DFT results

| compound | space group | system | theory | result | lab value |
|---|---|---|---|---|---|
| monoclinic ordered Hf₀.₅Ti₂.₅N₂ | C2/m | - | r2SCAN | crystallographic density Dx 6.68 g/cm^3; energy relative to competing phases 78 meV/atom; atomisation energy per atom 6.49 eV/atom; electronic density of states at the Fermi level N(EF) 0.51 per eV per atom | - |
| tetragonal Ga₄GeAs₂Se | I4̄2m | - | r²SCAN+rVV10 | crystallographic density Dx 5.24 g/cm^3; energy relative to competing phases 0 meV/atom; atomisation energy per atom 3.51 eV/atom | - |
| cubic Li₂WO₄ | Fd3̄m | - | r²SCAN+U | crystallographic density Dx 5.76 g/cm^3; energy relative to competing phases 20 meV/atom | - |
| orthorhombic La₂Rh | Pnma | - | r2SCAN | crystallographic density Dx 7.41 g/cm^3; energy relative to competing phases 4 meV/atom; atomisation energy per atom 5.04 eV/atom; electronic density of states at the Fermi level N(EF) 0.80 per eV per atom | - |
| tetragonal ordered Mg₀.₅Hg₀.₂₅Cd₀.₂₅Te | I4̄2m | - | r²SCAN+rVV10 | crystallographic density Dx 5.30 g/cm^3; energy relative to competing phases 8 meV/atom; atomisation energy per atom 2.62 eV/atom | - |
| orthorhombic ScZr₂Sb | Cmcm | - | r2SCAN | crystallographic density Dx 6.17 g/cm^3; energy relative to competing phases 0 meV/atom; atomisation energy per atom 5.12 eV/atom; electronic density of states at the Fermi level N(EF) 0.89 per eV per atom | - |
| Sc4SiSe3 | I4/mmm | - | r2SCAN | crystallographic density Dx 4.52 g/cm^3; energy relative to competing phases 2 meV/atom; atomisation energy per atom 5.16 eV/atom; electronic density of states at the Fermi level N(EF) 0.41 per eV per atom | - |
| tetragonal SrTiN₂ | P4/nmm | - | r2SCAN | crystallographic density Dx 4.68 g/cm^3; energy relative to competing phases -134 meV/atom; atomisation energy per atom 5.62 eV/atom | - |
| tetragonal Cd₅Ga₂Se₈ | I4̄m2 | - | r²SCAN+rVV10 | crystallographic density Dx 5.48 g/cm^3; energy relative to competing phases 24 meV/atom; atomisation energy per atom 2.98 eV/atom | - |
| tetragonal Cd₄BeSe₅ | I4̄ | - | r2SCAN | crystallographic density Dx 5.46 g/cm^3; energy relative to competing phases 19 meV/atom; atomisation energy per atom 2.85 eV/atom | - |
| tetragonal CuAlGeS₄ | I4̄ | - | r2SCAN | crystallographic density Dx 3.39 g/cm^3; energy relative to competing phases 0 meV/atom; atomisation energy per atom 4.04 eV/atom | CuAlGeS4 (tetragonal): density = 3.35 g/cm³ (directly measured) |
| orthorhombic K₃Tl₄Te₄ | Immm | - | PBEsol | crystallographic density Dx 6.07 g/cm^3; energy relative to competing phases 11 meV/atom; electronic density of states at the Fermi level N(EF) 0.19 per eV per atom | - |
| Sc5Ti3N8 | R-3m | - | r2SCAN | crystallographic density Dx 4.73 g/cm^3; energy relative to competing phases 4 meV/atom; atomisation energy per atom 6.62 eV/atom; electronic density of states at the Fermi level N(EF) 0.27 per eV per atom | - |
| rhombohedral Ag₃TeSe | R32 | - | r2SCAN | crystallographic density Dx 7.46 g/cm^3; energy relative to competing phases 40 meV/atom; atomisation energy per atom 2.75 eV/atom; electronic density of states at the Fermi level N(EF) 0.18 per eV per atom | - |
| monoclinic Ag₂SiS₃ | P2₁/c | - | PBEsol | crystallographic density Dx 4.59 g/cm^3; energy relative to competing phases 5 meV/atom | density = 4.3988 g/cm³ (monoclinic, calculated from X-ray cell) |
| monoclinic CaLaMgTaO₆ | P2₁ | - | r2SCAN | crystallographic density Dx 6.48 g/cm^3; energy relative to competing phases -26 meV/atom; atomisation energy per atom 6.67 eV/atom | - |
| Ag2MgSiTe4 | I-4 | - | r²SCAN+rVV10 | crystallographic density Dx 5.26 g/cm^3; energy relative to competing phases 18 meV/atom; atomisation energy per atom 3.18 eV/atom | - |
| Ca2Pt7HgP3 | I-4m2 | - | r2SCAN | crystallographic density Dx 12.92 g/cm^3; energy relative to competing phases 14 meV/atom; atomisation energy per atom 5.04 eV/atom; electronic density of states at the Fermi level N(EF) 0.33 per eV per atom | - |
| tetragonal ordered Mg₀.₂₅Hg₀.₅Cd₀.₂₅S | I4̄2m | - | r²SCAN+rVV10 | crystallographic density Dx 5.62 g/cm^3; energy relative to competing phases 42 meV/atom; atomisation energy per atom 2.82 eV/atom | - |
| hexagonal BaGa(BO₃)F₂ | P6̄2c | - | r2SCAN | crystallographic density Dx 5.08 g/cm^3; energy relative to competing phases -17 meV/atom; atomisation energy per atom 5.73 eV/atom | - |
| rhombohedral ordered Hf₀.₅Ti₀.₅N | R3̄m | - | r2SCAN | crystallographic density Dx 9.96 g/cm^3; energy relative to competing phases 40 meV/atom; atomisation energy per atom 7.07 eV/atom; electronic density of states at the Fermi level N(EF) 0.39 per eV per atom | - |
| hexagonal Sc₆Ni₂Si | P6̄2m | - | r2SCAN | crystallographic density Dx 3.96 g/cm^3; energy relative to competing phases 107 meV/atom; atomisation energy per atom 4.60 eV/atom; electronic density of states at the Fermi level N(EF) 0.90 per eV per atom | - |
| triclinic SrZnV(PO₄)₂ | P1̄ | - | r²SCAN+U | crystallographic density Dx 4.16 g/cm^3; energy relative to competing phases 26 meV/atom | - |
| monoclinic Dy₂PdGa₃ | Cm | - | r2SCAN | crystallographic density Dx 8.98 g/cm^3; energy relative to competing phases 18 meV/atom; electronic density of states at the Fermi level N(EF) 0.41 per eV per atom | - |
| rhombohedral FeCo₆ | R3̄ | - | r2SCAN | crystallographic density Dx 8.88 g/cm^3; energy relative to competing phases 59 meV/atom; atomisation energy per atom 4.72 eV/atom; electronic density of states at the Fermi level N(EF) 0.73 per eV per atom | - |
| full-Heusler Co₂FeAl | - | - | r2SCAN | crystallographic density Dx 7.36 g/cm^3; energy relative to competing phases -8 meV/atom; atomisation energy per atom 4.82 eV/atom; electronic density of states at the Fermi level N(EF) 0.23 per eV per atom | - |
| trigonal HfTe₂ | P3̄m1 | - | optB86b-vdW | crystallographic density Dx 8.05 g/cm^3; energy relative to competing phases -92 meV/atom; electronic density of states at the Fermi level N(EF) 0.29 per eV per atom | - |
| orthorhombic SrGe₂ | - | - | r2SCAN | crystallographic density Dx 4.76 g/cm^3; energy relative to competing phases 16 meV/atom; atomisation energy per atom 3.74 eV/atom | - |
| monoclinic LaRuGe₂ | P2₁/m | - | r2SCAN | crystallographic density Dx 7.69 g/cm^3; energy relative to competing phases 4 meV/atom; electronic density of states at the Fermi level N(EF) 0.37 per eV per atom | - |
| Cu2MgSiSeS3 | Cm | - | r2SCAN | crystallographic density Dx 3.80 g/cm^3; energy relative to competing phases 15 meV/atom; atomisation energy per atom 3.99 eV/atom | - |
| triclinic HgSb₂ | P1 | nonmagnetic calculation | r²SCAN+rVV10 | crystallographic density Dx 7.74 g/cm^3; atomisation energy per atom 2.05 eV/atom; electronic density of states at the Fermi level N(EF) 0.008 per eV per atom | - |
| hexagonal Y₃AlN₂ | P6₃/mmc | - | r2SCAN | crystallographic density Dx 4.84 g/cm^3; energy relative to competing phases 121 meV/atom; atomisation energy per atom 5.61 eV/atom; electronic density of states at the Fermi level N(EF) 0.34 per eV per atom | - |